TaTi3 (Fm-3m) / LDA (remark: doubtful: the cell and its end members may not have kept one structure) / mixing energy relative to Ta and Ti in the Im3̄m structure 5.306 meV atom⁻¹